At the rev-vdW-DF2 level, the elementary step cyclo[C(CHCH)CHCHCHCH]* + O* -> cyclo[C(CHC)CHCHCHCH]* + OH* on the Mo(110) surface shows a transition-state C–H bond length for the bond being broken of 1.56 Å, a H-O bond length in the transition state (forming bond) of 1.21 Å, a magnitude of the TS imaginary frequency with the slab atoms held fixed of 1365 1/cm, a Bader charge on the adsorbate in the transition state (net) of -2.41 e and a change in forward activation energy on including zero-point energy of -0.09 eV.
At the rev-vdW-DF2 level, dissociation of adsorbed cyclo[C(CH2CH3)CH2CH2CH2CHCH] into cyclo[C(CH2CH3)CH2CH2CHCHCH]* and H* on Ru(0001) shows a transition-state C–H bond length for the bond being broken of 1.43 Å, a magnitude of the TS imaginary frequency with the slab atoms held fixed of 705 1/cm, a Bader charge on the adsorbate in the transition state (net) of -0.29 e and a change in forward activation energy on including zero-point energy of -0.10 eV.
According to rev-vdW-DF2, surface decomposition of CHNH2* to CNH2* + H* on the Si termination of tetragonal-phase MoSi2(112) has a transition-state C–H bond length for the bond being broken of 1.64 Å, a magnitude of the TS imaginary frequency with the slab atoms held fixed of 771 1/cm, a Bader charge on the adsorbate in the transition state (net) of -1.40 e and a change in forward activation energy on including zero-point energy of -0.15 eV.
According to rev-vdW-DF2, N(CH3)3(ads) → CH3N(CH2)CH3(ads) + H(ads) on the Rh(111) surface has a transition-state C–H bond length for the bond being broken of 1.47 Å, a magnitude of the TS imaginary frequency with the slab atoms held fixed of 958 1/cm, a Bader charge on the adsorbate in the transition state (net) of 0.11 e and a change in forward activation energy on including zero-point energy of -0.16 eV.
At the rev-vdW-DF2 level, CH3NC(CH3)NCH* + O* -> CH3NC(CH3)NC* + OH* on Cu (111) shows a transition-state C–H bond length for the bond being broken of 1.34 Å, a H-O bond length in the transition state (forming bond) of 1.26 Å, a magnitude of the TS imaginary frequency with the slab atoms held fixed of 1378 1/cm, a Bader charge on the adsorbate in the transition state (net) of -0.98 e and a change in forward activation energy on including zero-point energy of -0.15 eV.
According to rev-vdW-DF2, the reaction Cu(dmap)2* → Cu(CH3N(CH3)CH2C(CH3)O)(dmap)* + H* on Al-terminated θ-CuAl2(001) (dmap: 1-dimethylamino-2-propoxide) (remark: the barrier may be too low, as DFT didn't follow the whole path) has a transition-state C–H bond length for the bond being broken of 1.97 Å, a magnitude of the TS imaginary frequency with the slab atoms held fixed of 310 1/cm, a Bader charge on the adsorbate in the transition state (net) of -2.86 e and a change in forward activation energy on including zero-point energy of -0.23 eV.
At the rev-vdW-DF2 level, the reaction CH3C(CH3)NC* → CH3C(CH2)NC* + H* on Ni/Si-terminated NiSi(111) shows a transition-state C–H bond length for the bond being broken of 1.70 Å, a magnitude of the TS imaginary frequency with the slab atoms held fixed of 858 1/cm, a Bader charge on the adsorbate in the transition state (net) of -2.37 e and a change in forward activation energy on including zero-point energy of -0.17 eV.
At the rev-vdW-DF2 level, the reaction CCH2CHCCCH2CHC* + O* → CCHCH2CCCHCHC* + OH* on Ir(111) shows a transition-state C–H bond length for the bond being broken of 1.40 Å, a H-O bond length in the transition state (forming bond) of 1.28 Å, a magnitude of the TS imaginary frequency with the slab atoms held fixed of 1508 1/cm, a Bader charge on the adsorbate in the transition state (net) of -1.41 e and a change in forward activation energy on including zero-point energy of -0.14 eV.
According to rev-vdW-DF2, the formation of Co(CH3C(O)CHC(CH2)O)(acac)* and H* from Co(acac)2* on Co(0001) (acac: acetylacetonate) (remark: it probably has a faster way to split) has a transition-state C–H bond length for the bond being broken of 1.46 Å, a magnitude of the TS imaginary frequency with the slab atoms held fixed of 808 1/cm, a Bader charge on the adsorbate in the transition state (net) of -1.25 e and a change in forward activation energy on including zero-point energy of -0.14 eV.
According to rev-vdW-DF2, the dissociation of Ti(CH3CH(CH2)CH3)Br3* into Ti(CH3C(CH2)CH3)Br3* and H* on Al-terminated Al3Ti(110) (remark: further bonds break past the saddle) has a transition-state C–H bond length for the bond being broken of 1.53 Å, a magnitude of the TS imaginary frequency with the slab atoms held fixed of 495 1/cm, a Bader charge on the adsorbate in the transition state (net) of -1.42 e and a change in forward activation energy on including zero-point energy of -0.14 eV.